* SiC [F4̄3m, No. 216], anti-phase boundary on the (110) plane, with in-plane displacement from the ideal configuration, biaxial strain ε∥ = +2%, fault repeat distance 29 Å: TASK on r2SCAN geometries (remark: not checked against measurements; a shift away from the gap comes only from the repetition; not converged with the faults' spacing) calculated decrease in band gap 0.877 eV, valence band maximum relative to that of the perfect crystal 0.902 eV, conduction-band-edge shift with respect to the defect-free crystal, ΔE_CBM 0.025 eV
* InAs [F4̄3m, No. 216], shifted (110) APB, rigidly shifted along the boundary plane from the ideal structure, periodicity 30 Å: HSE06 on r2SCAN geometries (remark: not checked against measurements; a shift away from the gap comes only from the repetition) calculated decrease in band gap 0.065 eV, valence band maximum relative to that of the perfect crystal 0.135 eV, conduction-band-edge shift with respect to the defect-free crystal, ΔE_CBM 0.070 eV
* InP [P6₃mc, No. 186], Holt-type inversion domain boundary on (101̄0), rigidly shifted along the boundary plane from the ideal structure, periodicity 29 Å: HSE06 on r2SCAN geometries (remark: not checked against measurements) calculated decrease in band gap 0.345 eV, valence band maximum relative to that of the perfect crystal 0.287 eV, conduction-band-edge shift with respect to the defect-free crystal, ΔE_CBM -0.058 eV, calculated energy gap Eg of the pristine crystal (no fault) 1.414 eV
* GaN [P6₃mc, No. 186], (101̄0) IDB*, εzz = +3% (z ∥ plane normal), enthalpy at the corresponding fixed σzz, repeat distance 32 Å: TASK on r2SCAN geometries (remark: not checked against measurements; a shift away from the gap comes only from the repetition) calculated decrease in band gap -0.017 eV, valence band maximum relative to that of the perfect crystal -0.006 eV, conduction-band-edge shift with respect to the defect-free crystal, ΔE_CBM 0.011 eV